Computed values

TcPt3 (I4/mmm) | r²SCAN | worst-axis ρ0λ: 23.5 ×10⁻¹⁶ Ω m²